DFT results

[r2SCAN meta-GGA] rock-salt TiN (Fm-3m), In_Ti (remark: not checked against measurements): diagonal component of the isotropic elastic dipole tensor, P_11 = P_22 = P_33 (positive for lattice expansion) = 12.6 eV
[DD-r²SCAN] B1 MgO, Sc_Mg, lowest formation energy configuration for each q (remark: not checked against measurements): elastic dipole P at charge +1, Fermi level at the valence band maximum, with P_ij = P δ_ij (positive for expansion of the host) = 5.3 eV
[r2SCAN meta-GGA] rock-salt TiC, Mn_Ti (remark: not checked against measurements): diagonal component of the isotropic elastic dipole tensor, P_11 = P_22 = P_33 (positive for lattice expansion) = -4.3 eV
[RPBE] Pt (Fm-3m), Ga on Pt's site (remark: the same calculation in PBEsol missed its lab check): diagonal component of the isotropic elastic dipole tensor, P_11 = P_22 = P_33 (positive for lattice expansion) = -1.5 eV
[r2SCAN meta-GGA] NiSi2 (Fm-3m), Al on Si's site (remark: not checked against measurements): diagonal component of the isotropic elastic dipole tensor, P_11 = P_22 = P_33 (positive for lattice expansion) = 0.3 eV
[RPBE] bcc Ta, V_Ta (remark: the same calculation in PBEsol missed its lab check): diagonal component of the isotropic elastic dipole tensor, P_11 = P_22 = P_33 (positive for lattice expansion) = -9.5 eV
[DFT (PBEsol)] fcc Ir, Rh_Ir (remark: this method missed its lab check): diagonal component of the isotropic elastic dipole tensor, P_11 = P_22 = P_33 (positive for lattice expansion) = -1.4 eV
[r2SCAN meta-GGA] zinc-blende Si0.5Ge0.5 (F-43m), Zn_i, alloy with ordered site occupancies, in the most stable geometry found along its diffusion pathway (remark: not checked against measurements): principal value of the isotropic elastic dipole tensor, P, for q = 0 (positive = expansive) = 7.0 eV
[HSE06 hybrid DFT] diamond cubic Si, Pd_Si, lowest formation energy configuration for each q: elastic dipole P at charge +2, Fermi level at the valence band maximum, with P_ij = P δ_ij (positive for expansion of the host) = -0.2 eV
[DD-r²SCAN] cubic BAs (F-43m), Co on B's site, in its lowest form at each charge (remark: not checked against measurements): elastic dipole P at charge -1, Fermi level at the valence band maximum, with P_ij = P δ_ij (positive for expansion of the host) = 11.2 eV
[RPBE] face-centered cubic Au, Mo_Au (remark: the same calculation in PBEsol missed its lab check): diagonal component of the isotropic elastic dipole tensor, P_11 = P_22 = P_33 (positive for lattice expansion) = -0.6 eV
[r2SCAN meta-GGA] CsCl-type RuAl, Ta_Ru (remark: not checked against measurements): diagonal component of the isotropic elastic dipole tensor, P_11 = P_22 = P_33 (positive for lattice expansion) = 9.9 eV
[HSE06 hybrid DFT] 3C-SiC, S_C, lowest formation energy configuration for each q (remark: not checked against measurements): elastic dipole P at charge +2, Fermi level at the valence band maximum, with P_ij = P δ_ij (positive for expansion of the host) = 13.7 eV
[HSE06 hybrid DFT] diamond-cubic Ge (Fd-3m), Ga_Ge, lowest formation energy configuration for each q: elastic dipole P at charge -1, Fermi level at the valence band maximum, with P_ij = P δ_ij (positive for expansion of the host) = 0.5 eV
[r2SCAN meta-GGA] B2 NiAl, Ga_Ni (remark: not checked against measurements): diagonal component of the isotropic elastic dipole tensor, P_11 = P_22 = P_33 (positive for lattice expansion) = 7.1 eV
[RPBE] cubic W (Im-3m), V_W, in the lowest-lying minimum on its diffusion path (remark: the same calculation in PBEsol missed its lab check): diagonal component of the isotropic elastic dipole tensor, P_11 = P_22 = P_33 (positive for lattice expansion) = -9.9 eV